Task: estimate the CCSD(T)//ωB97X-D3(BJ) result for the gas-phase dissociative electron attachment e⁻ + MgCp(NHMe) → MgCp + NHMe⁻ (remark: not checked against measurements).
Answer: thermodynamic energy threshold E_thr at 0 K 2.78 eV

Q: What does ωB97M-V//ωB97X-D3(BJ) give for the gas-phase dissociative ionization e⁻ + Pt(CO)3(py) → Pt(CO)3 + pyridine⁺ + 2 e⁻ (py: pyridine) (remark: not checked against measurements)?
A: The thermodynamic energy threshold E_thr at 0 K is 9.41 eV.